First-principles data

formula; symmetry; system; theory; remark; result; measured
SbNi6AsO12; F-43m, no. 216; -; DFT (r2SCAN); -; highest spin moment of any atom 1.480 μB; -
EuGeP2; P3m1, no. 156; -; DFT-PBEsol; -; "mean carrier speed at the Fermi energy 1.450 10⁵ m/s; highest spin moment of any atom 6.458 μB"; -
Al2InSb3; P3m1, no. 156; -; DFT-PBEsol; -; incompressibility 50 GPa; -
Ti3HfN4; P4/mmm, no. 123; +3% biaxial strain in the (100) plane; GFN1-xTB (tight binding); -; average volume per atom 9.8 Å³/atom; -
In5N2P2As; I-4m2, no. 119; +2% biaxial strain in the (001) plane, other dimensions held; DFT-PBEsol; -; calculated bandgap 0.00 eV; -
SnSrZr2O6; Amm2; -; DFT-PBE; -; "D_calc 5.437 g cm⁻³; nearest-neighbor distance averaged over all atoms 2.114 angstrom; unit cell dimension a 8.305 angstrom; cell length b 5.899 angstrom; c 6.044 angstrom; average distance from the Sn site to its 12 nearest neighbors 2.989 angstrom"; -
TaCrS4; P-6m2, no. 187; -; DFT-PBE; doubtful: a missing or small moment may come from starting with too little spin, or none; D(E) averaged from about 0.2 eV below to about 0.2 eV above EF 0.426 states/eV per atom; -
6H-SiC; P63mc; -; WC; -; effective mass of electrons 0.49 m0; electron mass = 0.61 m_e (6H)
Au3Ag2Cu2Sn2; P3m1; -; DFT-PBEsol; -; formation energy per atom -0.02 eV per atom; -
VPtSi; F-43m; -; DFT-PBE; -; formation energy per atom -0.45 eV per atom; -
FeMnSr2O6; P4/mmm, no. 123; +1.5% biaxial strain in the (001) plane, other dimensions held; DFT-PBE; -; highest spin moment of any atom 3.474 μB; -
orthorhombic ZnGeN2; -; +3% uniaxial strain along [010]; DFT-PBE; -; "longest Zn bond length in the first coordination shell 2.101 angstrom; mean ε_trans -0.738 %"; -
delta-TiH2; Fm-3m; -; DFT (r2SCAN); -; "D(E) averaged from about 0.2 eV below to about 0.2 eV above EF 0.559 states/eV per atom; mean carrier speed at the Fermi energy 1.962 10⁵ m/s; directionally averaged bare plasma frequency 2.900 eV; ρ × λ (directional average) 11.10 10⁻¹⁶ Ω m²"; -
SbTe; P63/mmc; started as wurtzite; DFT-PBEsol; -; "D_calc 5.551 g cm⁻³; nearest-neighbor distance averaged over all atoms 3.036 angstrom; unit cell dimension a 5.259 angstrom; c 6.229 angstrom; shortest distance between antimony and a neighbouring atom 3.036 angstrom"; -
MoNbN2; P-6m2, no. 187; +2.25% shear strain between [0001] and [1-100]; DFT-PBE; -; "D(E) averaged from about 0.2 eV below to about 0.2 eV above EF 0.414 states/eV per atom; energy relative to the unstrained structure 4.192 meV/atom; σ_shear 5.708 GPa"; -
MoHfK2O6; P4/mmm, no. 123; -; PET-OMat-S (machine-learned potential); -; frequency of the lowest Γ-point optical mode (negative values denote imaginary frequencies) -270.7 cm⁻¹; -